r²SCAN gives La2ZnSn2 in C2/m an average interband ε₂ between 800 and 2500 nm of 26.
r²SCAN gives BaMg$_5$Sn$_2$ in #71 an average interband ε₂ between 800 and 2500 nm of 24.
r²SCAN gives La$_2$Pt$_3$Sn in #194 an average interband ε₂ between 800 and 2500 nm of 27.
r²SCAN predicts that Y$_6$Ru$_5$Au in #71 has an average interband ε₂ between 800 and 2500 nm of 28.
r²SCAN predicts that SrLa$_5$In$_6$ in #71 has an average interband ε₂ between 800 and 2500 nm of 33.
r²SCAN predicts that MnP-type WP has an average interband ε₂ between 800 and 2500 nm of 33.
r²SCAN gives TiNb$_3$Sn$_2$B$_2$ in #156 an average interband ε₂ between 800 and 2500 nm of 27.
r²SCAN gives Mg$_2$Pd$_8$P in #123 an average interband ε₂ between 800 and 2500 nm of 32.
r2SCAN+rVV10 predicts that CoNbTe5 in Cmcm has an average interband ε₂ between 800 and 2500 nm of 21.
r²SCAN predicts that ScCu$_5$Al$_7$ in #44 has an average interband ε₂ between 800 and 2500 nm of 42.
r²SCAN gives Na4AuSn in Fmmm an average interband ε₂ between 800 and 2500 nm of 17.
r²SCAN gives LaMg6In2 in P4/mmm an average interband ε₂ between 800 and 2500 nm of 50.